DFT results

1. Mo3Pt5 (Pmm2): r2SCAN density of states within about 0.2 eV of the Fermi level 0.826 states/eV per atom
2. CaMgPd2Si2 (P-3m1), +1% uniaxial strain along [11-20]: optB88-vdW density of states within about 0.2 eV of the Fermi level 0.415 states/eV per atom